Simulation summary

rMS-RPBEl run on ordered Sn₀.₄Ge₀.₆S₀.₂Te₀.₈ (space group C2/m) (remark: doubtful: it includes the strain energy of another functional's geometry) finished: E_form = -0.1 eV atom⁻¹
rSCAN run on Ti₄IrRh₃As₄ (space group P4̄3m), on the lattice of Hf4IrRh3As4 finished: electron band mass = 0.68 m0
hybrid DFT (HSE06) run on KSeO₄ (space group P1̄) finished: unit-cell parameter a = 5.398 angstrom, cell parameter along the b axis = 6.262 angstrom, lattice parameter c = 6.959 angstrom, D_calc = 2.764 g/cm3, average nearest-neighbor distance = 1.769 angstrom, smallest first-neighbour distance of oxygen = 1.447 angstrom
DFT-PBEsol run on Ba2IrO4 (space group P2/m) finished: volume per atom = 19 Å³/atom